## In2AlAs3 (space group C2221)
PBEsol results
directional harmonic mean hole mass ⟨1/m$_h$*⟩⁻¹: 0.078 mₑ
Hill-averaged shear modulus G$_H$: 30.51 GPa
Young's modulus E in the Hill approximation: 78.42 GPa
Voigt-Reuss-Hill Poisson ratio ν$_{VRH}$: 0.285
hardness (Vickers, empirical estimate): 4.607 GPa

## ordered Mg$_{0.75}$Zn$_{0.25}$S$_{0.25}$Te$_{0.75}$ (space group Pmm2, No. 25)
r²SCAN results
directional harmonic mean hole mass ⟨1/m$_h$*⟩⁻¹: 0.507 mₑ
highest phonon frequency at q = 0 for the cell used in the calculation: 325.4 cm⁻¹
enthalpy of mixing ΔH$_{mix}$ from the Pmm2 end members Mg$_4$STe$_3$ and Zn$_4$STe$_3$: -14.00 meV/atom

## Cs$_2$PbCl$_2$At$_2$ (space group I4/mmm, No. 139)
MS2 results
directional harmonic mean hole mass ⟨1/m$_h$*⟩⁻¹: 0.820 mₑ

## HfPtS$_3$Te (space group P3m1, No. 156)
v2-sregTM results
directional harmonic mean hole mass ⟨1/m$_h$*⟩⁻¹: 1.597 mₑ

## LiMgRhH6 (space group F-43m)
mBEEF results
directional harmonic mean hole mass ⟨1/m$_h$*⟩⁻¹: 0.641 mₑ

## BaPbHf$_2$O$_6$ (space group Cm, No. 8)
vdW-DF3-opt1 results
remark: doubtful
directional harmonic mean hole mass ⟨1/m$_h$*⟩⁻¹: 3.837 mₑ

## ordered Al$_{0.5}$In$_{0.5}$SiS$_3$ (space group Cm, No. 8)
HSE06+D3(BJ) results
directional harmonic mean hole mass ⟨1/m$_h$*⟩⁻¹: 0.921 mₑ
Hill-averaged shear modulus G$_H$: 25.23 GPa
Young's modulus E in the Hill approximation: 62.33 GPa
highest phonon frequency at q = 0 for the cell used in the calculation: 604.0 cm⁻¹
Voigt-Reuss-Hill Poisson ratio ν$_{VRH}$: 0.235

## InGa2Al2P5 (space group Imm2)
PBEsol results
directional harmonic mean hole mass ⟨1/m$_h$*⟩⁻¹: 0.287 mₑ
Hill-averaged shear modulus G$_H$: 45.09 GPa
Young's modulus E in the Hill approximation: 114.2 GPa
Voigt-Reuss-Hill Poisson ratio ν$_{VRH}$: 0.266
hardness (Vickers, empirical estimate): 6.808 GPa

## Ba$_4$AsBiO (space group I4mm, No. 107)
r²SCAN results
directional harmonic mean hole mass ⟨1/m$_h$*⟩⁻¹: 0.306 mₑ
highest phonon frequency at q = 0 for the cell used in the calculation: 269.6 cm⁻¹

## PbMgC$_2$O$_6$ (space group R$\bar{3}$, No. 148)
r²SCAN results
remark: doubtful
directional harmonic mean hole mass ⟨1/m$_h$*⟩⁻¹: 2.793 mₑ

## triclinic Na2AgTlBr2Cl4 (space group P1)
LDA results
remark: doubtful
directional harmonic mean hole mass ⟨1/m$_h$*⟩⁻¹: 1.760 mₑ

## CsLaTl2I6 (space group R3)
r²SCAN results
directional harmonic mean hole mass ⟨1/m$_h$*⟩⁻¹: 0.884 mₑ

## K2AuAs (space group Cmcm)
AK13 results
directional harmonic mean hole mass ⟨1/m$_h$*⟩⁻¹: 3.009 mₑ

## ordered NaAgBr$_{1.5}$I$_{0.5}$ (space group C2, No. 5)
r²SCAN+D3(BJ)-ATM results
directional harmonic mean hole mass ⟨1/m$_h$*⟩⁻¹: 1.538 mₑ

## LiZrRuBi (space group F$\bar{4}$3m, No. 216)
TASK results
directional harmonic mean hole mass ⟨1/m$_h$*⟩⁻¹: 0.594 mₑ

## MgScGaS$_4$ (space group Imma, No. 74)
PBEsol results
directional harmonic mean hole mass ⟨1/m$_h$*⟩⁻¹: 0.425 mₑ
Hill-averaged shear modulus G$_H$: 36.21 GPa
Young's modulus E in the Hill approximation: 94.50 GPa
Voigt-Reuss-Hill Poisson ratio ν$_{VRH}$: 0.305
v$_L$ (polycrystal): 6.350 km s⁻¹

## LuAgSSe (space group R$\bar{3}$m, No. 166)
optB88-vdW results
directional harmonic mean hole mass ⟨1/m$_h$*⟩⁻¹: 0.976 mₑ

## Li$_2$HgSiS$_2$Se$_2$ (space group C2, No. 5)
PBEsol results
directional harmonic mean hole mass ⟨1/m$_h$*⟩⁻¹: 1.288 mₑ
Hill-averaged shear modulus G$_H$: 16.37 GPa
Young's modulus E in the Hill approximation: 43.32 GPa
Voigt-Reuss-Hill Poisson ratio ν$_{VRH}$: 0.323
v$_L$ (polycrystal): 3.762 km s⁻¹

## ordered Ga$_{0.5}$Al$_{0.5}$P$_{0.5}$Sb$_{0.5}$ (space group R3m, No. 160)
MN15-L results
directional harmonic mean hole mass ⟨1/m$_h$*⟩⁻¹: 0.193 mₑ

## CuAl$_3$P$_2$Te$_2$ (space group P$\bar{4}$m2, No. 115)
HISS results
remark: doubtful
directional harmonic mean hole mass ⟨1/m$_h$*⟩⁻¹: 0.564 mₑ

## Ag$_3$VS$_3$Se (space group R3m, No. 160)
PBEsol results
directional harmonic mean hole mass ⟨1/m$_h$*⟩⁻¹: 0.650 mₑ
Hill-averaged shear modulus G$_H$: 11.74 GPa
Young's modulus E in the Hill approximation: 31.04 GPa
C$_{11}$: 45.90 GPa
C$_{12}$: 20.96 GPa

## PbNb$_2$O$_6$ (space group C2/m, No. 12)
MGGAC results
remark: doubtful
directional harmonic mean hole mass ⟨1/m$_h$*⟩⁻¹: 0.749 mₑ

## Li3Ti3Ir3SnSi2 (space group Imm2)
AM05 results
remark: doubtful
directional harmonic mean hole mass ⟨1/m$_h$*⟩⁻¹: 0.856 mₑ

## ordered PbS$_{0.2}$Se$_{0.6}$Te$_{0.2}$ (space group R3m, No. 160)
HSE06 results
remark: doubtful
directional harmonic mean hole mass ⟨1/m$_h$*⟩⁻¹: 0.141 mₑ